We ran r2SCAN+rVV10 on Si31C53O10H6 glass (2.655 g/cc) (remark: a learned potential made the glass) and found that its harmonic c_V at 500 K is 1.08 J g⁻¹ K⁻¹ and its harmonic c_V at 600 K is 1.17 J g⁻¹ K⁻¹. When Si0.95Y0.05O0.439N1.024 glass is calculated with r2SCAN+rVV10 (remark: a learned potential made the glass), the harmonic c_V at 100 K is 0.175 J g⁻¹ K⁻¹, the harmonic c_V at 150 K is 0.319 J g⁻¹ K⁻¹, the harmonic c_V at 200 K is 0.451 J g⁻¹ K⁻¹, the harmonic c_V at 250 K is 0.567 J g⁻¹ K⁻¹, the harmonic c_V at 300 K is 0.665 J g⁻¹ K⁻¹ and the harmonic c_V at 400 K is 0.812 J g⁻¹ K⁻¹.